Calculated properties

At the HSE06 hybrid DFT level, a hydrogen–carbon defect pair (H_i–C_O) in monoclinic ZrO2 (P2_1/c) (charge 0, spin 1/2, on the O site with 3 Zr at a mean 2.09 Å, about C1 symmetry, nucleus: O with 3 Zr at 2.06 to 2.16 Å, 2.9 Å from the atom with the most spin) (remark: this charge is never the stable one) shows a ¹⁷O isotropic hyperfine coupling constant of -9.72 MHz, an anisotropic ¹⁷O hyperfine coupling constant b (A∥ = a + 2b) of -4.51 MHz, a ¹⁷O quadrupole coupling constant of -0.66 MHz, an asymmetry parameter of the electric-field-gradient (EFG) tensor of 0.58, an integrated spin magnetization in the atom's Voronoi volume of 0.031 electrons and an atomic s spin population ρs (PAW sphere) of 0.001 electrons. At the PBE0-D3(BJ) level, the gas-phase reaction TiEtCl3 → TiHCl3 + C2H4 shows an imaginary frequency of the transition state (absolute value) of 100 1/cm, a TS C-H bond distance (cleaving bond) of 1.982 Å, a TS Ti-C bond distance (cleaving bond) of 2.562 Å and an interatomic distance between titanium and hydrogen in the transition state, for the bond that forms of 1.666 Å. According to r2SCAN+rVV10, bis(cyclopentadienyl)dimethylhafnium adsorbed on clean Ru(0001) (1.01 nm² cell) has an adsorption-induced change in cell dipole moment, positive with the positive end outward of 0.73 e Å, a ΔΦ_ads of -1.34 eV, an adsorption-energy ZPE correction of -0.09 eV and a harmonic adsorption entropy at 250 °C and 1 bar of -191 J/(mol K). At the LDA on r2SCAN+rVV10 geometries level, a free-standing (-111) slab of monoclinic (P21/c) Hf0.5Zr0.5O2 with 5 cation layers (Hf and Zr in alternate planes, with 2 H2O taken up on each face per 44 Å² cell) (remark: the same calculation in r2SCAN+rVV10 missed its lab check) shows a specific surface energy (mean of both faces, relative to the crystal and free H2O at 0 K) of 0.12 J/m² and an energy of adsorption on the initially bare film, per H2O (negative when energetically favoured) of -1.683 eV. According to PBEsol on rescaled r2SCAN geometries, a free-standing 0.78 nm thick (111) film of RuAl (Pm-3m) (9 atomic layers, both faces Al-terminated, with 6.5 O atoms/nm² adsorbed in an ordered layer on the top face, 300 K, current along [1-21]) (remark: not checked against measurements) has a conductance per unit width in the ballistic limit (Fermi energy shifted by -0.2 eV) of 5.99 G₀/nm, a conductance per unit width in the ballistic limit (Fermi energy shifted by -0.1 eV) of 5.20 G₀/nm, a conductance per unit width in the ballistic limit (Fermi energy shifted by +0.1 eV) of 5.36 G₀/nm and a conductance per unit width in the ballistic limit (Fermi energy shifted by +0.2 eV) of 5.97 G₀/nm. According to r2SCAN meta-GGA, gadolinium- and scandium-doped Pca2_1 Hf0.5Zr0.5O2 with the two dopants on 3.12% and 3.12% of the cation sites respectively and 1.56% of the O sites vacant for charge compensation (stress-free, one quasi-random Hf15Zr15GdScO63 cell, uniform polarization reversal with the polar and spacer layers swapping roles) (remark: not checked against measurements; another path to the same state is lower) has a switching barrier Eb of 70.0 meV per formula unit. According to r2SCAN with semicore states, an In atom (bonded to 6 O at 2.16 to 2.24 Å) in amorphous In-Ga-Zn oxide (In:Ga:Zn = 4:2:3) (defect-free, quenched sample 3) (remark: such values missed their lab check, which had only other elements; a learned potential made the glass) has a nuclear quadrupole interaction constant C_Q(¹¹⁵In) of -126 MHz. According to ωB97M-V//PBE0-D3(BJ), the gas-phase reaction MoOF2 → MoOF + F has a ΔrH(298 K) of 541.7 kJ mol⁻¹. At the r2SCAN ΔSCF level, an In atom (with a share of the trapped electrons; neighbours O at 2.09, 2.12, 2.19 and 2.53 Å; nearest metal In at 2.93 Å; 4.32 Å from the defect) at interstitial H (charge -1; as a hydroxyl; nearest metals Ga at 2.5 Å, Ga at 2.6 Å, In at 2.7 Å, In at 2.7 Å and In at 2.8 Å) in amorphous In-Ga-Zn oxide (In:Ga:Zn = 2:1:1) (remark: not checked against measurements; a learned potential made the glass; metals trap two of the electrons, and in HSE06 such forms are almost never as stable as charge +1; includes a lasting rearrangement of the glass; without the cell's charged background, about 0.2 eV higher per unit of positive charge) shows an In 3d XPS binding energy shift vs. the mean over In atoms in the defect-free film of 0.18 eV. According to harmonic transition-state theory on RPBE//rev-vdW-DF2, the reaction CH3CH(CH3)NC(CH3)N* → CH3C(CH3)NC(CH3)N* + H* on Cu(111) has a log₁₀ of the forward rate constant kf (s⁻¹) at 200 °C of 4.4, a log₁₀ of the forward rate constant kf (s⁻¹) at 300 °C of 6.0, a log₁₀ of the forward rate constant kf (s⁻¹) at 400 °C of 7.1 and a log10 of the reverse reaction rate per site in s⁻¹ at unit coverages and 300 °C of 5.7. According to r2SCAN+rVV10, Y_Hf–V_O pair at the 180° (010) DW in polar o-phase Hf0.5Zr0.5O2 (Pca2_1) (with the tetragonal pattern kept and the polar layers in register, cations ordered in planes that alternate along c, charge +1, defect at (0, 0, 0) and (0.25, -0.25, 0.25) of the non-polar parent's cell, 3-fold O site, one defect per 53 Å² of wall, wall moving with oxygen staying in its cation tetrahedron) (remark: not checked against measurements; the wall slides freely from some places; a well on the path isn't counted; uncorrected for its images' field, which can attract the wall) has an overall migration barrier of the domain wall past the defect in the easier direction of 0.641 eV and a ΔE_barrier for the DW to pass the defect, overall, harder direction of 0.723 eV. At the r2SCAN meta-GGA level, an O atom (neighbours Zn at 1.93 Å (which has 4 O), Zn at 2.08 Å (4 O), In at 2.13 Å (4 O), In at 2.48 Å (6 O); 1.81 Å from the defect) at an O vacancy (charge +2; the missing O was bonded to 4 In; nearest metals In at 2.2 Å, In at 2.5 Å, In at 2.6 Å, In at 2.6 Å and Zn at 2.9 Å) in amorphous oxide of In and Zn in the atomic ratio 1:3 (remark: such values missed their lab check; a learned potential made the glass) shows a ¹⁷O NMR quadrupolar coupling parameter C_Q of -2.15 MHz and an EFG tensor asymmetry of 0.38.